Crystal & Space group & Case & Method & Remark & Result \\
\hline
gaseous Si(OMe)2(dmae) & - & name: (2-dimethylaminoethoxo)dimethoxosilicon & ωB97M-V//ωB97X-D3(BJ) & not checked against measurements & adiabatic electron affinity (rearranged anion) 1.39 eV \\
gaseous Ir(C4H6) & - & name: (butadiene)iridium & G0W0@ωB97X-D3(BJ)//ωB97X-D3(BJ) & not checked against measurements & binding energy of occupied level 13 counted down from the HOMO, degenerate levels counted once 14.2 eV; binding energy of occupied level 14 counted down from the HOMO, degenerate levels counted once 15.4 eV; binding energy of occupied level 15 counted down from the HOMO, degenerate levels counted once 17.2 eV; binding energy of occupied level 16 counted down from the HOMO, degenerate levels counted once 18.0 eV; binding energy of occupied level 17 counted down from the HOMO, degenerate levels counted once 21.1 eV; binding energy of occupied level 18 counted down from the HOMO, degenerate levels counted once 23.1 eV \\
zinc oxide & - & Tc replacing Zn, N↑ − N↓ equivalent to 3 μB at q = +2 and 4 μB at q = +1, higher-lying local minimum at q = +2 & DD-r²SCAN + one-dimensional multiphonon theory with HSE06 coupling & from an extrapolated curve; such values missed their lab check badly, and real capture can be far faster & direct multiphonon-emission cross section for valence-band hole capture at 300 K, q = +1 2e-21 cm² \\
pristine p(2×2)-reconstructed Ge(100) with buckled dimers & - & N atom (in C9H17N2Zr; bonded to 2 C and Zr) of the adsorbed product of the step ZrCp(NMe2)3 → Zr(C5H5)(NMe2)2* + NMe2*, coverage = 0.78/nm2 & r²SCAN ΔSCF on r²SCAN+rVV10 geometries & its lab check passed, but had no case like this; the product may have lower forms & binding energy Eb of the nitrogen 1s level with respect to the vacuum level of the surface without adsorbates (calibrated to one measured line) 403.33 eV \\
gaseous MnCp(C2H4)(CO)2⁻ & - & doublet, in loosely held pieces, anion of: dicarbonyl(cyclopentadienyl)(ethylene)manganese & B2GP-PLYP-D3(BJ)//ωB97X-D3(BJ) & spin-contaminated & ΔE_elec (quartet − doublet) 0.86 eV \\
Zn_Hf point defect in suspended monolayer 1T-HfS2 & - & - & HSE06 & such sites, shapes and spins missed their lab check & spin magnetic moment per supercell, charge state -2 0.0 Bohr magnetons; d(Zn–S) to the nearest neighbour at q = -2 2.59 Å; Bader partial charge on the Zn atom, cell charge -2 1.07 e \\
m-zirconia & - & N replacing O, O sublattice position coordinated by 3 Zr atoms, mean separation 2.09 Å, total spin magnetization 1 μB (charge state +2), 0 μB (charge state +1), metastable state of the +1 defect & HSE06 & it has rearranged away from the named sites; one charge is never the lowest (negative U); the host also self-traps holes; such energies were too low in their lab check & photon energy of vertical emission on hole capture at charge +1, if radiative 0.45 eV; vertical valence-band-to-defect transition energy, initial charge +2 3.47 eV \\
amorphous In-Ga-Zn-O (In:Ga:Zn = 3:1:1) & - & O atom (bonded to 2 In and 1 Ga at 1.83 to 2.12 Å), non-defective cell, melt-quench realization 5 & r²SCAN & such values missed their lab check; a learned potential made the glass & C_Q(¹⁷O) 2.92 MHz; asymmetry parameter of the nuclear quadrupole interaction 0.17 \\
hydroxylated MgO(111) carrying 13.1 bridging OH per square nanometre, with adsorbed ZrCl4 & - & molecular adsorption, coverage 1.09 nm⁻² & RPBE-D3//r²SCAN+rVV10 & not checked against measurements & adsorption energy, defined as E(adsorbate/surface) − E(surface) − E(free adsorbate) -2.36 eV \\
monoclinic hafnium oxide & - & complex formed by Sc replacing Hf and interstitial Li, charge +1, spin 1/2, about C1 symmetry, nucleus: O with 3 Hf at 2.04 to 2.16 Å, 2.73 Å from the atom with the most spin & HSE06 & - & ¹⁷O A-tensor eigenvalue of smallest magnitude 0.11 MHz; ¹⁷O HFC principal value Aii (second largest in magnitude) 0.26 MHz; ¹⁷O principal hyperfine coupling constant (largest in magnitude) -31.1 MHz; core-polarisation term of the isotropic ¹⁷O HFCC 8.75 MHz \\
Li-substituted polar orthorhombic HfO2 with Li on 6.25% of cation sites and 4.69% of the O sites vacant to compensate it & - & unstressed, one Hf30Li2O61 special quasi-random structure, single-domain, long axis labelled 1, positive 3 along the polarization relative to the fluorite parent phase & HSE06 & not checked against measurements; uncertain, as one strain is very soft & 33 component of the piezoelectric strain tensor d -0.5 pm/V; 31 component of the piezoelectric strain tensor d 2.1 pm/V; 32 component of the piezoelectric strain tensor d -3.5 pm/V; 15 component of the piezoelectric strain tensor d 3.5 pm/V; 24 component of the piezoelectric strain tensor d 10.1 pm/V \\
protonolysis reaction TaBr5(g) + PH3(g) → Ta(PH2)Br4(g) + HBr(g) & - & - & r²SCAN-D4//ωB97X-D3(BJ) & the same calculation in ωB97M-V missed its lab check on activation energies & enthalpy of the singlet transition state relative to the separated reactants at 298 K 79.3 kJ/mol \\
indium phosphide & - & complex formed by Be replacing In and O replacing P, charge +2, Cs symmetry, local vibrational mode: the 8th highest of 8 found about its light atoms, in a phonon gap & r²SCAN & its lab check passed, but had no case like this & harm. freq. 214 cm-1; harmonic LVM frequency with the defect's ¹⁶O replaced by ¹⁸O 212 cm-1 \\
vitreous CaMgSi2O6 & - & one H2O molecule & transition-state theory on rev-vdW-DF2 on r²SCAN+rVV10 geometries & not checked against measurements; a learned potential made the glass; for the intact gas, which may also react with the glass; uncertain by an order of magnitude or more; a real film may be far more permeable; in some cells the gas reacts beyond the saddle, or a lower path may be missing, or one of the path's saddles is unconfirmed, so the barrier may be too low & median log10 gas permeability over 5 cells (mol·m⁻¹·s⁻¹·Pa⁻¹, dilute limit, 200 °C) -22.8; median log10 gas permeability over 5 cells (mol·m⁻¹·s⁻¹·Pa⁻¹, dilute limit, 400 °C) -20.9; median log10 gas permeability over 5 cells (mol·m⁻¹·s⁻¹·Pa⁻¹, dilute limit, 900 °C) -18.8 \\
aqueous Ge–Ge bond scission in the Ge model cluster Ge(OH)2F–GeH3 by HF & - & plus 3 explicit H2O, etchant conc. 1 M, proceeding associatively & r²SCAN-D4/SMD//B3LYP-D4 & this method missed its lab check; the change with temperature is unreliable; ωB97M-V's barriers for Ge and SiGe are far above those from measured etch rates & log10 of the Eyring rate constant per bond (s⁻¹) at 80 °C and 1 M etchant -12.7 \\
a-InGaZnO4 (cooling rate 270 K/ps) & - & mean spectrum of 8 random O atoms, defect-free, melt-quenched sample 5, broadened by 1 eV, energy scale aligned to the experimental peak of ZnO & LAK with a full core hole on r²SCAN geometries & not checked against measurements; a learned potential made the glass & oxygen K-edge photoabsorption cross section at peak 1 of 2 0.98 Mb; O K-edge XAS intensity at the top of peak 2 of 2 (as a cross section) 0.63 Mb \\
elementary step N2O* → NO* + N* on the Ru(0001) surface precovered by 3.1 Me-amd nm⁻² & - & 1.59 nm² cell, Me-amd: N,N'-dimethylacetamidinate & optB88-vdW//rev-vdW-DF2 & the same calculation in rev-vdW-DF2 missed its lab check on clean surfaces' barriers & Ea from the adsorbed reactant 0.18 eV; Ea,app (from the gas-phase reactant) -1.03 eV \\
sapphire (alumina) & - & complex formed by Cl replacing O and La replacing Al, charge +1, atom: O with 4 Al at 1.89 to 2.13 Å and 1 La at 2.68 Å, 2.7 Å from the defect & HSE06 ΔSCF on r²SCAN geometries & such values missed their lab check & binding-energy shift of the O 1s photoemission peak from its position in the defect-free material 0.40 eV \\
Ru diffusion along the coincidence interface of Mo(001) with TiN(001) & - & lattices matched 8:9 by surface cells, in-plane rotation 45°, TiN lattice strained to fit by -0.7% and -0.7% & PBEsol & the same calculation in r2SCAN missed its lab check; an idealized interface & Em of the substitutional Ru–Mo vacancy pair along [010] 2.62 eV; Em of the substitutional Ru–Mo vacancy pair along [-100] 2.62 eV; migration activation energy Em of interstitial(cy) Ru parallel to [010] 2.12 eV; migration activation energy Em of interstitial(cy) Ru parallel to [-100] 2.12 eV \\
gaseous Mo(CO)2(NO) & - & name: dicarbonyl(nitrosyl)molybdenum & G0W0@ωB97X-D3(BJ)//ωB97X-D3(BJ) & not checked against measurements & binding energy of occupied level 7 counted down from the HOMO, degenerate levels counted once 15.1 eV; binding energy of occupied level 8 counted down from the HOMO, degenerate levels counted once 15.5 eV; binding energy of occupied level 9 counted down from the HOMO, degenerate levels counted once 15.9 eV; binding energy of occupied level 10 counted down from the HOMO, degenerate levels counted once 16.2 eV; binding energy of occupied level 11 counted down from the HOMO, degenerate levels counted once 18.1 eV; binding energy of occupied level 12 counted down from the HOMO, degenerate levels counted once 18.5 eV \\
the reaction Al(CH3)F2* → Al(CH3)F* + F* on Al-terminated D023-ZrAl3(110) & - & - & rev-vdW-DF2 & this method missed its lab check & Ea from the adsorbed reactant 0.45 eV; Ea,app (from the gas-phase reactant) -1.55 eV \\
O/Mo(110) (2×1), θ = 0.5 ML, threefold-hollow adsorption & - & one impact of a neutral 25 eV Kr atom, normal incidence, aimed 0.1 Å from the highest Mo atom, on a line passing 1.77 Å from O 1.1 Å above the top and 1.78 Å from O 1.1 Å above the top, slab at 0 K, depth measured below the host's highest atom, negative above it & r²SCAN molecular dynamics & one trajectory, not a mean & total kinetic energy of the slab atoms after 63.2 fs 11.60 eV; total kinetic energy of the slab atoms after 87.2 fs 10.50 eV; total kinetic energy of the slab atoms after 111.2 fs 7.46 eV; total kinetic energy of the slab atoms after 135.2 fs 5.21 eV; total kinetic energy of the slab atoms after 183.2 fs 6.28 eV; total kinetic energy of the slab atoms after 207.2 fs 9.43 eV \\
O vacancy with added S near the amorphous La2O3/amorphous SiO2 interface & - & 0.5 Å into the a-La2O3 from interface 1 & HSE06 & one site in one model; includes a wider rearrangement of the stack; its depth differs with its charge; not checked against measurements & energy gain on capture of a free S atom (positive if bound), Fermi level at the a-La2O3 conduction band minimum 6.44 eV \\
amorphous InZnO_x (In/Zn = 1/5) & - & Zn atom (bonded to 4 O at 1.95 to 1.99 Å), non-defective cell, melt-quench realization 3 & r²SCAN & such values missed their lab check; a learned potential made the glass & QCC C_Q for Zn-67 19.3 MHz; asymmetry parameter of the nuclear quadrupole interaction 0.39 \\
splitting of surface-bound CH3CH(CH3)OH into surface-bound CH3C(CH3)OH and H on the rhodium (111) surface already carrying 1.9 ethylcyclopentadienyl ligands per square nanometer & - & simulation cell of 1.57 nm² in the surface plane & optB88-vdW//rev-vdW-DF2 & the same calculation in rev-vdW-DF2 missed its lab check on clean surfaces' barriers; it binds differently on the clean surface; the clean surface's cell may differ in width & change in transition-state energy from the clean surface, with both energies relative to the gas 0.08 eV \\
titanium disilicide & No. 70 & freestanding (010) thin film (t = 3.09 nm), slab of 45 atomic planes with two silicon-terminated surfaces, each cut 0.72 Å above the next titanium plane, indexed with a shortest and c longest & r²SCAN & - & relaxed interlayer distance between layers 1 and 2 from the top 0.597 Å; relaxed interlayer distance between layers 2 and 3 from the top 0.672 Å; relaxed interlayer distance between layers 3 and 4 from the top 0.480 Å \\
vitreous HfAl2O5 & - & one H2 molecule, at the top of the barrier in one periodic cell's bottleneck, closest contact 1.74 Å between H of the gas and O of the glass, opening centred 1.61 Å from the nearest atom of the undisturbed structure & r²SCAN+rVV10 & a learned potential made the glass; bonds of the glass change; for the intact gas, which may also react with the glass; one of the path's saddles is unconfirmed, so the barrier may be too low & net charge of the molecule from Bader analysis -0.09 e; molecular bond length d 0.748 Å; largest single-atom displacement of the glass network 0.52 Å; distortion energy of the glass matrix 0.84 eV \\
amorphous InGaO_x (In/Ga = 1/1) & - & O atom (neighbours Ga at 1.94 Å (which has 3 O), In at 2.13 Å (5 O), In at 2.17 Å (6 O); 2.64 Å from the defect) at an O vacancy holding one H (charge -1; as H on metal; the missing O was bonded to 2 In and 2 Ga; nearest metals Ga at 1.9 Å, In at 2.1 Å, In at 2.2 Å, Ga at 2.3 Å and Ga at 3.6 Å) & HSE06 on r²SCAN geometries & such values missed their lab check; a learned potential made the glass; metals trap two of the electrons, and in HSE06 such forms are almost never as stable as charge +1 & C_Q(¹⁷O) 5.27 MHz; asymmetry parameter of the nuclear quadrupole interaction 0.18 \\
4H-silicon carbide & - & complex formed by a Si-on-C antisite defect and vanadium replacing Si, 4H polytype, charge 0, Cs but nearly C3v symmetry, atom: the defect's Si, with 3 Si and 1 V as neighbours & HSE06 at r²SCAN's lattice & - & largest wavenumber from the one-atom partial Hessian (rest of the lattice frozen) 478 cm-1 \\
SiF3-Si(SiH3)(GeH3)2/H2O etch reaction (SiGe cluster model, Si-Si bond breaking, aqueous) & - & associative pathway in pure water, 3 extra explicit H2O & ωB97M-V/SMD//B3LYP-D4 & this method missed its lab check & gas-phase electronic contribution to ΔG‡ at 25 °C 76.9 kJ/mol; continuum solvation component of the Gibbs free energy barrier at 25 °C -51.4 kJ/mol; ZPE contribution to ΔG‡ at 25 °C 2.7 kJ/mol; thermal correction to ΔH‡ at 25 °C (ZPE not included) -0.9 kJ/mol; entropic component of the activation free energy (−TΔS, 25 °C) 46.0 kJ/mol \\
the fifth transition state in the aqueous cleavage of the Si-H bond of SiH2(NH2)-H (a cluster model of hydrogen-rich nitride or polysilazane) by OH⁻ & - & 3 further explicit waters, etchant at 1 mol/L, associative path; at this point: Si-N breaks and 2 H transfers & B3LYP-D4/C-PCM & - & r(Si–H_leaving) 4.825 Å; modulus of the imaginary frequency ωi 1319 cm-1 \\
F-doped Σ13 (431)[-111] symmetric tilt GB in fcc Cu & - & solute concentration per unit boundary area: 1.02 nm⁻² & RPBE & the same calculation in r2SCAN missed its lab check & minimum segregation energy over all sites, relative to the most stable bulk Cu site (negative if bound) -1.13 eV \\